the reaction RuCl(CO)2* → RuCl(CO)* + CO* on Ru(0001) by harmonic transition-state theory on rev-vdW-DF2 (remark: this method missed its lab check on barriers) => log10 of the forward rate constant in s⁻¹ (200 °C) 11.7, log10 of the forward rate constant in s⁻¹ (300 °C) 11.9, log10 of the forward rate constant in s⁻¹ (400 °C) 12.0, log10 of the backward rate constant in s⁻¹ (300 °C, per site at unit coverages) 7.5
amorphous InGaZnO4 (a-InGaZnO4), O atom (neighbours Ga at 1.93 Å (which has 4 O), Ga at 1.99 Å (5 O), Zn at 2.11 Å (5 O), In at 2.17 Å (3 O); 3.02 Å from the defect) at an O vacancy holding one H (charge 0; as H on metal; the missing O was bonded to 1 In and 3 Zn; nearest metals In at 1.6 Å, Zn at 2.2 Å, Zn at 2.3 Å, Zn at 3.0 Å and In at 3.2 Å) by DFT (r2SCAN) (remark: not checked against measurements; a learned potential made the glass; it may ionize in a larger cell; this form is never the stable one in HSE06) => isotropic ¹⁷O hyperfine coupling -44.0 MHz, principal ¹⁷O hyperfine value (smallest in size) -36.2 MHz, principal ¹⁷O hyperfine value (middle in size) -36.3 MHz, principal ¹⁷O hyperfine value (largest in size) -59.5 MHz
the gas-phase ion-pair formation e⁻ + AlCl(OH2) → AlCl⁻ + H2O⁺ + e⁻ by ωB97M-V//ωB97X-D3(BJ) (remark: not checked against measurements) => thermochemical threshold energy at 0 K 12.78 eV
reaction Co(CH2CHCH2)(CO)3(g) + 4 SiH3Cl(g) → CoSi2(s) + CH3CHCH2(g) + 2 SiCl2(g) + 3 CO(g) + 11/2 H2(g) by ωB97M-V with measured sublimation enthalpies and rev-vdW-DF2's formation energy of the solid (remark: this method missed its lab check) => reaction enthalpy at 298 K 0.61 eV
gaseous CHBrI, name: bromoiodomethyl radical by ωB97M-V without VV10//ωB97X-D3(BJ) => dipole moment 0.60 D
2H-WS2, Cl interstitial by hybrid DFT (HSE06) (remark: a lower state may be missing; this method missed its lab check) => transition level above valence band (+1/-1) 0.36 eV, transition level below conduction band (+1/-1) 1.23 eV
T-phase (P42/nmc) ZrO2 (001) film with 6 layers of metal ions and vacuum on both sides, HCl adsorbed on both surfaces at 1 per 26 Å² each, indexed to lattice parameters 3.6, 3.6 and 5.2 Å by r2SCAN on r2SCAN+rVV10 geometries (remark: not checked against measurements; the film left that phase as it relaxed, and what it became depends on the search; sensitive to the arrangement of H) => magnitude of the difference between its faces' vacuum levels 0.00 eV
gas-phase reaction InEt3 → InEt2 + Et by r2SCAN-D4//PBE0-D3(BJ) (remark: not checked against measurements) => bond dissociation enthalpy at 298 K 208.2 kJ/mol
unsupported ultrathin film of rutile-phase GeO2 (P42/mnm) consisting of 4 cation planes parallel to (110), εxx = εyy = -2%, clean slab by r2SCAN+rVV10 (remark: not checked against measurements; the k-mesh can miss a band edge) => electron affinity (from the bulk band edge, mean of both faces) 5.78 eV
Si(100)-(2×1), with one Br on each dimer atom, etch step (*Si)2(*SiBr)SiBr + Br2(g) → (*Si)(*SiBr)SiBr2 + *SiBr (Br2 breaking the Si-Si back bond), 1.18 nm² cell by transition-state theory on RPBE//r2SCAN+rVV10 (remark: r2SCAN+rVV10 missed its lab check on barriers; a lower path may exist) => log10 of the rate of crossing the barrier in s⁻¹ (from the gas at 1 Torr, per free site, 25 °C) -52.7, log10 of the rate of crossing the barrier in s⁻¹ (from the gas at 1 Torr, per free site, 250 °C) -29.2, log10 of the rate of crossing the barrier in s⁻¹ (from the gas at 1 Torr, per free site, 600 °C) -16.5
reaction cyclo[CH(Si)CHCHCHCH]* → (Cp)* + Si* on Si-terminated ZrSi2(021) (axes c < a < b) by RPBE//rev-vdW-DF2 (remark: not checked against measurements) => reaction energy (each species adsorbed separately) 0.11 eV
Ir(111) under a methylated silica monolayer that faces it with 2 methyl groups and 2 hydroxyl groups per Si8O12 cell, a model of a low-k dielectric by rev-vdW-DF2 (remark: not checked against measurements; an idealized interface) => work of adhesion 0.202 J/m²